{"compound": "Ni3SiSe", "space_group": "P21/m", "system": "compare: mixture", "method": "DFT-PBEsol", "V0 (PBEsol) [Å^3/atom]": 13.18, "E_f (PBEsol) [eV atom⁻¹]": -0.462, "highest PBEsol on-site magnetic moment [μ_B]": 0.00}
{"compound": "KCr2F6 (potassium chromium fluoride)", "space_group": "I-4m2, no. 119", "method": "r2SCAN+U+rVV10", "net magnetization [μB/atom]": 0.00}
{"compound": "KCuMnS2", "space_group": "Cmmm", "method": "DFT-PBE", "enthalpy of formation [eV atom⁻¹]": -0.75}
{"compound": "H2S", "space_group": "Pbcm", "method": "r2SCAN+D4", "enthalpy of formation [eV atom⁻¹]": -0.17}
{"compound": "Ag2BeI4 (silver beryllium iodide)", "space_group": "I-42m, no. 121", "method": "DFT-HSE06", "calculated Eg^dir [eV]": 3.60}
{"compound": "Na2AgI4 (sodium silver iodide)", "space_group": "P1, no. 1", "method": "DFT-r2SCAN", "V/N [Å^3/atom]": 35.1}
{"compound": "LuSBr", "space_group": "Pmmn", "method": "optB86b-vdW", "net magnetization [μB/atom]": 0.00}
{"compound": "K2Ag(CN)2", "space_group": "P-1, no. 2", "method": "DFT-r2SCAN", "net magnetization [μB/atom]": 0.00}